- ZrB₁₂(110) [Fm3̄m] on a Mg(101̄0) [P6₃/mmc] substrate, lattice match 2: r²SCAN+rVV10 ideal work of separation 2.53 J m-2, shortest interfacial contact distance 2.25 Å, contact potential 1.57 eV
- P41212 TeO2(101) on I41/amd ZrSiO4(110): r²SCAN+rVV10 ideal work of separation 0.780 J m-2, shortest interfacial contact distance 2.09 Å, interface dipole potential step ΔV -0.792 eV
- β-Al₀.₇₅In₀.₂₅GaO₃–β-Ga₂O₃ heterointerface (substrate: β-Al₀.₇₅In₀.₂₅GaO₃(010)): a dielectric-dependent hybrid+SOC (remark: this method failed a lab check: barrier for holes) band offset VBM(β-Al₀.₇₅In₀.₂₅GaO₃) − VBM(β-Ga₂O₃) 0.0204 eV
- WSe2 on SnSe: r²SCAN+rVV10 with HSE06 band edges band offset CBM(WSe₂) − CBM(SnSe) -0.346 eV
- double perovskite Sr₂CdWO₆ [P2₁/c]: hybrid DFT (HSE06) computed Eg (direct) 4.76 eV
- SrO(100) [Fm3̄m] on a HfO₂(001) [P4₂/nmc] substrate, lattice match 2: r²SCAN+rVV10 ideal work of separation 0.906 J m-2, shortest interfacial contact distance 1.97 Å, interface dipole potential step ΔV -1.82 eV
- InSe(0001) [R3m]/MoS₂(0001) [R3m] heterostructure: r²SCAN+rVV10 with HSE06 band edges band offset VBM(InSe) − VBM(MoS₂) 0.0202 eV, band offset CBM(InSe) − CBM(MoS₂) -0.267 eV
- Gd₃GaO₆(110) [Cmc2₁] on a GeS(100) [Pnma] substrate, lattice match 2: r²SCAN+rVV10 ideal work of separation 0.668 J m-2, shortest interfacial contact distance 1.99 Å, interface dipole potential step ΔV -1.61 eV
- CdZnTe₂(001) [P4̄m2] [zincblende (100)]/NaCl(100) [Fm3̄m] heterostructure: r²SCAN+rVV10 with HSE06 band edges band offset VBM(CdZnTe₂) − VBM(NaCl) 3.44 eV, band offset CBM(CdZnTe₂) − CBM(NaCl) -1.71 eV
- Fe₈Co₂Ga [C2/m], (401̄) surface plane: DFT (r2SCAN) E_vac − EF 3.98 eV
- VIr₃(100) [Pm3̄m] on a Sb₂S₃(100) [Pnma] substrate: r²SCAN+rVV10 (remark: this method failed a lab check: work of separation) ideal work of separation 3.32 J m-2
- 1L GaSe in contact with ZrSiSe: r²SCAN+rVV10 with HSE06 band edges (remark: this method failed a lab check: a barrier's change between two contacts, against spectra) Ec − EF at the interface 1.60 eV, EF − Ev at the interface 1.39 eV
- In/GaSb(110) stack: r²SCAN with HSE06 band edges (remark: this method failed a lab check: a barrier's change between two contacts on one III–V crystal; this method failed a lab check: a barrier's change between two nitrides or other such compounds on Si or Ge) Ec − EF at the interface 0.513 eV, EF − Ev at the interface 0.0246 eV; vs experimental value: In on GaSb: Schottky barrier for electrons = 0.6 eV (300 K, n-type, highest reported value)
- Fd-3m C(100) on Fd-3m Lu2Ti2O7(100): r²SCAN+rVV10 with HSE06 band edges band offset VBM(C) − VBM(Lu₂Ti₂O₇) 0.815 eV, band offset CBM(C) − CBM(Lu₂Ti₂O₇) 1.85 eV
- BaF₂(111) [Fm3̄m] on a MoS₂(0001) [R3m] substrate: r²SCAN+rVV10 ideal work of separation 0.266 J m-2, shortest interfacial contact distance 2.92 Å, interface dipole potential step ΔV 0.132 eV
- Pd₇AuAs₂ [I4/mmm]: DFT (r2SCAN) net spin moment 0.00 Bohr magnetons per atom
- TaS₂(0001) [P6₃/mmc]/Al₅C₃N(0001) [P6₃/mmc] stack: r²SCAN+rVV10 with HSE06 band edges (remark: this method failed a lab check: a barrier's change between two metals on one substrate) Ec − EF at the interface 1.83 eV, EF − Ev at the interface 0.474 eV
- WSi₂(110) [I4/mmm] on a LaZn(111) [Pm3̄m] substrate: r²SCAN+rVV10 ideal work of separation 2.82 J m-2, shortest interfacial contact distance 2.43 Å, contact potential 1.08 eV
- ZrS₃(001) [P2₁/m] on a ZnS(110) [F4̄3m] substrate: r²SCAN+rVV10 ideal work of separation 0.325 J m-2, shortest interfacial contact distance 2.89 Å, interface dipole potential step ΔV -0.821 eV
- AuIn₃O₆ [P1̄]: DFT (r2SCAN) shear modulus 62 GPa, tensile modulus 166 GPa
- 1L MoTe₂ in contact with ZrC(100): r²SCAN+rVV10 with HSE06 band edges (remark: this method failed a lab check: a barrier's change between two contacts, against spectra) Ec − EF at the interface 0.347 eV, EF − Ev at the interface 1.03 eV
- GaSb/Cd0.625Mg0.375Se on GaSb(110): HSE06+SOC band offset VBM(GaSb) − VBM(Cd₀.₆₂₅Mg₀.₃₇₅Se) 1.83 eV, computed energy gap of GaSb 0.593 eV, computed energy gap of Cd₀.₆₂₅Mg₀.₃₇₅Se 2.01 eV
- In₄Se₃(010) [Pnnm] on a PbZrO₃(100) [Pbam] substrate: r²SCAN+rVV10 ideal work of separation 0.652 J m-2, shortest interfacial contact distance 2.20 Å, interface dipole potential step ΔV 1.92 eV
- AuZn(110) [Pm3̄m] on a SrS(100) [Fm3̄m] substrate, lattice match 2: r²SCAN+rVV10 (remark: this method failed a lab check: work of separation) ideal work of separation 0.881 J m-2